Calculated properties

formula, symmetry, case, theory, remark, substitutional energy [eV]
cubic Co₇Ge₆Ti₄, Im-3m, "Zr incorporated on the Ti sublattice (Zr_Ti), 1-in-8 replacement", PET-MAD-S 1.6 (machine-learned potential), -, -0.4
In2CuMnS4, I-42m, "Zn substituting for In, 1 in 8", r2SCAN meta-GGA, "doubtful: the cells may differ in a second way, such as a distortion that only some of them made, so their differences needn't come from the stated change", -1.5
trigonal In₆SSe₅, P3m1, "Cl incorporated on the S sublattice (Cl_S), 1-in-4 replacement", r2SCAN+D3(BJ), -, 0.7
monoclinic C₃N₄Nb₆Ta, Cm, "F incorporated on the N sublattice (F_N) (site 4 of 4), 1-in-12 replacement", SevenNet-0 (machine-learned potential), -, -0.9
Ti2NbSi2, P4/mbm, "Zr substituting for Ti, 1 in 12", SevenNet-0 (machine-learned potential), -, 0.2
Ga6Al2NP7, R3m, "Se substituting for P (site 3 of 7), 1 in 21", DFT-LDA, doubtful: it includes the strain energy of another functional's geometry, 0.4
Ti2MnIr2CoAl2, P-4m2, "Re substituting for Mn, 1 in 4", r2SCAN+rVV10, doubtful: it includes the strain energy of another functional's geometry, -1.0
orthorhombic BTi, Pnma, "O incorporated on the B sublattice (O_B), 1-in-16 replacement", DFT (PBEsol), -, -1.5